Simulation summary

compound; space group; system; theory; E_vac − E_CBM [eV]
LaInPo2; No. 38; (110) facet, film thickness 9.7 Å; TM; 3.31
CsKS; P4/nmm; (100) surface, 10.1 Å film; MVS; 0.37